Calculated properties

NaTe2O4Cl [P4/mmm] / r2SCAN+rVV10 / ρ_calc: 5.31 g/cm^3 / decomposition energy ΔE_d (compound minus competing phases): 104 meV atom⁻¹ / cohesion energy: 3.63 eV/atom
VCuGa₂ [P4/mmm] / r²SCAN / ρ_calc: 7.90 g/cm^3 / decomposition energy ΔE_d (compound minus competing phases): 16 meV atom⁻¹ / cohesion energy: 3.77 eV/atom / DOS at E_F: 0.28 per eV per atom
Y₃ThP₄ [I4/mmm] / r²SCAN / volume per atom: 23.6 Å³/atom
AlN: AlN with 1 C, 2 Sc and 1 H added, and 2 Al and 1 N removed, in charge state +1, structure 0d0e43 / our DFT code (PBEsol) / energy difference ΔE with respect to the starting configuration: -0.89 eV
HO-Si-CH₂-Si(O)-CH₃ dimer structure at ε = +1.5% / VASP (PBE, half hole) / core-level shift (CLS) of O 1s: -0.88 eV / Si 2p CLS (right atom): 0.96 eV
BaHf(BO3)2 [R-3] / r2SCAN+rVV10 / net magnetization: 0.00 μB per atom
KBCl4 [P21] / r2SCAN+rVV10 / electron self-trapping energy: 1.74 eV / energy of the self-trapped electron level below the conduction band edge: 4.70 eV
SmBe₂Si₂ [I4/mmm] / r²SCAN (remark: 4f moments left out) / net magnetization: 0.00 μB per atom